First-principles data

CdSiCS [P3m1], -1.5% uniaxial strain along [0001]
functional: PBEsol
hole effective mass (harmonic mean over directions): 0.486 m_e
E_strained − E_unstrained: 3.432 meV per atom
uniaxial normal stress (compression negative): -4.625 GPa

MgSnS2, atomically thin sheet
functional: r2SCAN
hole effective mass (harmonic mean over directions): 1.538 m_e

Ba2InTaO6 [P4/mmm]
functional: TPSS
remark: doubtful
hole effective mass (harmonic mean over directions): 0.633 m_e

HfSnTe2Se2 [C2], uniaxial [100] strain of +0.75%
functional: GLLB-SC
hole effective mass (harmonic mean over directions): 0.740 m_e

WMoS2Se2 [P-3m1], uniaxial [1-100] strain of +0.5%
functional: r²SCAN+D3(BJ)
hole effective mass (harmonic mean over directions): 1.075 m_e
E_strained − E_unstrained: 0.276 meV per atom
uniaxial normal stress (compression negative): 1.016 GPa

Al3BAs4 [Cm]
functional: PBE
hole effective mass (harmonic mean over directions): 0.197 m_e

Ga4PAs2Sb [Pm]
functional: r2SCAN
remark: doubtful
hole effective mass (harmonic mean over directions): 0.084 m_e

cubic perovskite KPbBr3
functional: BLYP
hole effective mass (harmonic mean over directions): 0.166 m_e

ZrTi3O8 [C222], +2% uniaxial strain along [001]
functional: PBE
remark: doubtful
hole effective mass (harmonic mean over directions): 2.552 m_e

Pb2BiNbO6 [Amm2], uniaxial [001] strain of +2%
functional: PBE
remark: doubtful
hole effective mass (harmonic mean over directions): 0.764 m_e

RbOH [Cmcm]
functional: PBE
remark: doubtful
hole effective mass (harmonic mean over directions): 2.103 m_e

cubic BaZrO3, uniaxial [111] strain of +2.4%
functional: LDA
hole effective mass (harmonic mean over directions): 1.202 m_e
E_strained − E_unstrained: 5.595 meV per atom
uniaxial normal stress (compression negative): 5.299 GPa